Calculations on the (10-10) surface of Cu5Al (P-62m) (11.5 Å film) with vdW-DF3-opt2 yield a calculated bandgap energy of 0.00 eV. Calculations on rhombohedral Ti2Pt2GeSi (R3m, No. 160) with HSE06 yield a calculated max. energy gap near E_F of 1.649 eV and a calculated energy gap between occupied and unoccupied states of 1.649 eV. With r2SCAN, we obtain for the point defect Pb_Co in tetragonal Ta2Co (I4/mcm, No. 140) (1 in 8) a mean density of states in a window of roughly ±0.4 eV centred on E_F of 0.864 states/eV per atom. With PBEsol, we obtain for a (11-20)-oriented film of LaCrAs2 (about 8 Å thick (on the ordered crystal's own axes), with Sm for the outermost La) a mean nearest-neighbour (NN) spacing of 2.582 Å, a distance between the outermost atomic planes of 6.078 Å and a distance from a substituted site to the nearest host atom in the film of 2.924 Å. With MACE-MPA-0 (machine-learned potential), we obtain for orthorhombic Ru3NiAl6 (Amm2, No. 38) a Hill shear modulus of 96.44 GPa, an aggregate Young's modulus Y (VRH) of 243.6 GPa, a Poisson's ratio from the Hill-averaged bulk and shear moduli of 0.263, a polycrystalline longitudinal sound velocity of 6.822 km/s, a transverse sound velocity v_t of the polycrystalline aggregate of 3.869 km/s and a Debye temperature Θ_D from the average sound velocity of 537.9 K. Calculations on orthorhombic K2CuSb (Cmcm, No. 63) with PBEsol yield a bulk modulus B of 20 GPa. Calculations on Cr3Si-type Nb3Al with vdW-DF3-opt1 yield a mean density of states in a window of roughly ±0.4 eV centred on E_F of 1.257 states/eV per atom. Calculations on the point defect Pd_Pt in rhombohedral Pt2CuIn4 (R-3m, No. 166) (1 in 8) with MS-PBEl (remark: doubtful: it includes the strain energy of another functional's geometry) yield a ΔE_sub of 0.24 eV. With AM05, we obtain for I substituting for Te in Y3SnTe2 (Immm) (25% I) a mean density of states in a window of roughly ±0.4 eV centred on E_F of 0.433 states/eV per atom. Calculations on the point defect Va_Zn⁰ (site 1 of 2) in tetragonal Zn3GeSb4 (I-42m, No. 121) (32-atom cell) with PBEsol yield a mean density of states in a window of roughly ±0.4 eV centred on E_F of 0.465 states/eV per atom. With HSE06, we obtain for trigonal KGeVCl6(11-20) surface (P312, No. 149) (13.0 Å film) a surface energy of 0.08 J/m2. Calculations on monoclinic Cs2K2NiO4 (Cm, No. 8) with optPBE-vdW yield a total magnetic moment per atom of 0.22 μB/atom. With LDA, we obtain for tetragonal ZrTi6N7 (I4/mmm, No. 139) a mean density of states in a window of roughly ±0.4 eV centred on E_F of 0.426 states/eV per atom. Calculations on orthorhombic Cs2P3 (Fmmm, No. 69) with HSE06 yield a calculated bandgap energy of 1.49 eV. Calculations on tetragonal MgLa3Al2 (P4/mmm, No. 123) with PBEsol yield a mean density of states in a window of roughly ±0.4 eV centred on E_F of 0.754 states/eV per atom. With HSE06+D3, we obtain for a free-standing 2D crystal of trigonal BiSeBr (P3m1, No. 156) (4 layers) a calculated bandgap energy of 1.18 eV. In experiments on bulk BiSeBr (Pnma), the optical gap is 1.54 eV (light polarised E perpendicular to c). Calculations on tetragonal HfPd5In4 (P4/mmm, No. 123) with HSE12s yield a mean density of states in a window of roughly ±0.2 eV centred on E_F of 0.274 states/eV per atom. Calculations on cubic Mn2FeSn(110) surface (F-43m, No. 216) (6.3 Å film) with HISS yield a WF of 4.17 eV. With r²SCAN+rVV10, we obtain for the point defect Te_Br (next to 1 Fe) in tetragonal Cs3FeBr5 (I4/mcm, No. 140) (1 in 20) (remark: doubtful) a calculated max. energy gap near E_F of 0.891 eV. Calculations on the point defect Va_N⁰ in tetragonal Ti4TaN4 (I4/m, No. 87) (36-atom cell, from the pure elements) with PET-MAD-S 1.6 (machine-learned potential) yield an E_f of 3.41 eV. With mTASK, we obtain for rhombohedral La2YLuO6 (R3, No. 146) a calculated max. energy gap near E_F of 6.074 eV and a calculated energy gap between occupied and unoccupied states of 6.074 eV. With HSE06, we obtain for the point defect Va_Cl⁰ (site 2 of 2) in beta-TcCl3 (32-atom cell, Cl-rich) (remark: doubtful: it includes the strain energy of another functional's geometry) an E_f of 2.78 eV. Calculations on orthorhombic Co3PdPtNi3 (Fmmm, No. 69) with PET-OMat-S (machine-learned potential) yield a volume per atom of 12.1 A^3/atom. With N12, we obtain for a neutral Cu-on-Ni antisite in NiCuAl3 (R3m) (35-atom cell, from the pure elements) (remark: doubtful: it includes the strain energy of another functional's geometry) an E_f of 0.71 eV. With HSE06, we obtain for orthorhombic BeZnS2 (Pmc2_1, No. 26) a lattice parameter a of 3.604 Å, a b-axis length of 6.318 Å, a c of 5.962 Å, a density of 3.389 g/cm³, a mean nearest-neighbour (NN) spacing of 2.167 Å and a minimum atomic pair distance r_min of 2.100 Å. Calculations on Br substituting for Se (site 1 of 8) in a sheet of HfTa2TiSe8 (1 in 32) with r2SCAN yield a lattice parameter a of 3.590 Å, a b-axis length of 12.46 Å, a distance between the outermost atomic planes of 3.414 Å, a mean distance between the dopant and its 3 nearest neighbours of 2.815 Å and a ΔA_atom/A_atom of 0.315 %. Calculations on orthorhombic Hf4Cu4Ge2Si2BiSb3 (Fmm2, No. 42) with r2SCAN yield a calculated bandgap energy of 0.00 eV. Calculations on monoclinic Cs4Bi2O5 (Cm, No. 8) with LAK yield an electron effective mass m* of 1.32 m_0. Calculations on monoclinic ordered Hf0.25Zr0.75O2 (Pm, No. 6) with rMS-RPBEl yield a directional harmonic mean hole mass ⟨1/m_h*⟩⁻¹ of 1.166 m_0 and a median energy of optical transitions of 8.303 eV. Calculations on triclinic TaMo3Se7Cl (P1, No. 1) (middle pair) with HSE06+D3(BJ) yield a mean density of states in a window of roughly ±0.4 eV centred on E_F of 0.336 states/eV per atom. Calculations on rhombohedral Li2MgZnN2(11-20) surface (R3m, No. 160) (6.9 Å film) with PBEsol yield an ionization energy of 3.23 eV. Calculations on orthorhombic SnGe2(001) surface (Cmcm, No. 63) (10.3 Å film, hydrogen-capped) with r2SCAN yield a z_max − z_min of the non-H nuclei in the slab of 8.146 Å and a closest contact distance among atoms other than hydrogen of 2.456 Å.